Br₅Cs₃Li₂ (#8), Se_Br (3-fold site), 1/15 substitution
functional: BEEF-vdW
remark: doubtful: it includes the strain energy of another functional's geometry
substitutional energy: 2.70 eV

IrLa₃Ni₂Zn₃ (#189), (101̄0)-oriented surface, 12.3 Å slab
functional: hybrid DFT (HSE06)
computed bandgap energy: 0.00 eV

Br₃Cs₂I₂Tl₃ (#12)
functional: DFT (PBEsol)
direction-averaged hole mass mh (harmonic mean): 0.778 m0
ΔE_mix vs. C2/m Cs₂Tl₃I₅ and C2/m Cs₂Tl₃Br₅: 6.049 meV atom⁻¹

CNb₂Se₂ (#166), atomically thin sheet, 3-layer
functional: HSE06+D3(BJ)
computed bandgap energy: 0.00 eV

rhombohedral perovskite GaLaO₃, Ru_Ga, 1/8 substitution
functional: DFT (PBEsol)
M_tot per cell: 1 μ_B
maximum spin magnetic moment on a single atom: 0.627 μ_B

CCrMo (#156), Cr_Mo (q = 0), supercell size: 27 atoms, reference: pure elements
functional: r2SCAN+rVV10
remark: doubtful: it includes the strain energy of another functional's geometry
formation enthalpy: 0.45 eV

Bi₂LaSb₂ (#63), (100)-oriented surface, 4.5 Å slab
functional: DFT (r2SCAN)
work function Φ: 3.58 eV

YAuO2 (R-3m)
functional: DFT (PBEsol)
B0: 126 GPa

Al₄CoRu₃ (#123), Cu_Co, 1/4 substitution
functional: DFT (PBEsol)
substitutional energy: 0.36 eV

Au2Cu3InSn6 (R-3)
functional: DFT (r2SCAN)
volume per atom: 21.6 Å^3/atom

Co₃Si (#225), Si_Co (q = 0) (next to 8 Co), periodic cell with 32 atoms
functional: hybrid DFT (HSE06)
remark: doubtful: the cells may be in different spin or electronic states, so their differences needn't come from the stated change
near-Fermi-level density of states (DOS, window half-width ≈ 0.4 eV): 0.135 states/eV per atom
spin polarization near the Fermi level: 67.53 %
M_tot per cell: 34.95 μ_B
maximum spin magnetic moment on a single atom: 2.202 μ_B

BGaIn₂Sb₄ (#25), V_Ga (q = 0), supercell size: 32 atoms, reference: pure elements
functional: DFT (r2SCAN)
formation enthalpy: 1.92 eV

NbNi₂ (#194), V_Ni (q = 0) (site 2 of 2), 36-atom host supercell, Ni-rich regime
functional: hybrid DFT (HSE06)
remark: doubtful: it includes the strain energy of another functional's geometry
formation enthalpy: 1.72 eV

Fe₂O₇P₂ (#12), (010)-oriented surface, 4.0 Å slab
functional: DFT (r2SCAN)
maximum spin magnetic moment on a single atom: 3.458 μ_B

SSe₃Te₂Zr₃ (#156), Sb_Te (site 1 of 2), 1/8 substitution
functional: HSE06+D3(BJ)
substitutional energy: 1.54 eV

In₄N₈ScY₃ (#8), Oᵢ (q = 0), supercell size: 32 atoms, reference: pure elements
functional: MS1
remark: doubtful: it includes the strain energy of another functional's geometry
formation enthalpy: 0.05 eV

S₅Se₅Sn₄Ta (#8), atomically thin sheet, 1-layer
functional: r2SCAN+D3(BJ)
near-Fermi-level density of states (DOS, window half-width ≈ 0.2 eV): 0.109 states/eV per atom

Ga₃In₅ (#69)
functional: HISS
computed bandgap energy: 0.00 eV

In₄Pd₅Pt₄ (#2)
functional: r2SCAN+SOC
near-Fermi-level density of states (DOS, window half-width ≈ 0.4 eV): 0.415 states/eV per atom

GaRh₇ (#225)
functional: DFT (r2SCAN)
length of lattice vector a: 7.598 Å

AlSc₃Te₆ (#148)
functional: SevenNet-l3i5 (machine-learned potential)
elastic Debye temperature θD: 205.6 K

Ag3PS4 (Pmn21), Ca substituting for Ag (site 2 of 2), 1 in 12
functional: DFT (LDA)
remark: doubtful: it includes the strain energy of another functional's geometry
substitutional energy: -2.41 eV

Pt₂S₇Sn₂Te (#8), Sn_Pt (q = 0), supercell size: 24 atoms, reference: pure elements
functional: DFT (PBEsol)
formation enthalpy: 0.09 eV

Zn2AlNO2 (Cmc21), Pb substituting for Al, 1 in 6
functional: DFT (r2SCAN)
M_tot per cell: 0.926 μ_B
maximum spin magnetic moment on a single atom: 0.204 μ_B